| Crystal | Theory | Remark | Result |
|---|---|---|---|
| tetragonal HfO2 (101)/hexagonal CaIn2P2 (0001) | r²SCAN+rVV10 with HSE06 band edges | - | valence band discontinuity ΔE_v (positive if higher in HfO2) -4.12 eV; conduction band discontinuity ΔE_c (positive if higher in HfO2) 1.04 eV |
| tetragonal Cu2ZnSiTe4 (110)/tetragonal NdOBr (001), lattice match 2 | r²SCAN+rVV10 with HSE06 band edges | 4f levels left out | valence band discontinuity ΔE_v (positive if higher in Cu2ZnSiTe4) 3.16 eV; conduction band discontinuity ΔE_c (positive if higher in Cu2ZnSiTe4) -1.45 eV |
| Fm-3m Li2S(110) on Fm-3m ThO2(110), fit 3 | r²SCAN+rVV10 with HSE06 band edges | - | valence band discontinuity ΔE_v (positive if higher in Li2S) 1.90 eV; conduction band discontinuity ΔE_c (positive if higher in Li2S) 0.189 eV |
| cubic CdS (111)A/trigonal MgI2 (0001) | r²SCAN+rVV10 with HSE06 band edges | - | valence band discontinuity ΔE_v (positive if higher in CdS) 1.31 eV; conduction band discontinuity ΔE_c (positive if higher in CdS) -0.716 eV |